Computed values

Crystal, Space group, System, Functional, Remark, Result
Cu2Ag5In3 intermetallic, Pm, external pressure of 6 GPa, DFT (PBE), -, density of states N(E) averaged over approximately EF ± 0.2 eV 0.311 states/eV per atom
tetragonal MoSi2, -, -1.2% uniaxial strain parallel to [001], DFT (PBE), -, density of states N(E) averaged over approximately EF ± 0.2 eV 0.081 states/eV per atom; energy relative to the unstrained structure 3.004 meV per atom; longitudinal stress in uniaxial tension (+) or compression (−) -5.795 GPa
tungsten nitride WN, I4/mmm, "biaxially strained by +2.4% in the (001) plane, cell otherwise fixed", DFT (PBE), -, density of states N(E) averaged over approximately EF ± 0.2 eV 0.548 states/eV per atom; mean in-plane stress (negative in compression) 15.94 GPa
aluminum boride AlB2, P6/mmm, ε_biax = +2.25% in the (10-10) plane, DFT-LDA, doubtful, density of states N(E) averaged over approximately EF ± 0.2 eV 0.128 states/eV per atom